Simulation summary

compound & symmetry & case & functional & remark & result \\
\hline
Au & Fm-3m & neutral H interstitial, 27-atom cell, from the pure elements & PW91 & doubtful: it includes the strain energy of another functional's geometry & formation energy 1.24 eV \\
Pt2LaGeSi & No. 129 & (100) face, film thickness 6.5 Å & DFT-PBE & - & electronic DOS in a window of about ±0.2 eV centered on the Fermi energy 0.636 states/eV per atom \\
LiAuF6 & R-3 & Cd substituting for Au, 1 in 4 & DFT-PBEsol & - & net μ_spin per cell 3 μ_B; largest atomic spin magnetic moment 0.391 μ_B \\
Na8TeSeO10 & P1 & - & DFT-PBE & - & me* 0.51 m_e \\
La3LuO6 & P3m1 & (11-20) surface, 3.9 Å film & DFT-PBE & - & CBM depth below vacuum 1.53 eV \\
NbTiZrN3 & No. 44 & (010) face, film thickness 8.8 Å & DFT-PBE & - & work function Φ 2.70 eV \\
Nb2Li2N3F3 & No. 5 & - & SevenNet-0 (machine-learned potential) & - & formation energy per atom -1.76 eV/atom \\
InSbSe3 & No. 160 & 2D sheet, 2 ML & PBE+D3(BJ) & doubtful & valence band maximum below the vacuum level 4.87 eV \\